Calculated properties

tetragonal Ag<sub>2</sub>Y<sub>3</sub>La (P4/mmm, #123), uniaxial [110] strain of +1.2% | r2SCAN+SOC | density of states within about 0.2 eV of the Fermi level 1.043 states/eV per atom | energy relative to the unstrained cell 0.711 meV/atom | uniaxial stress, positive in tension 0.682 GPa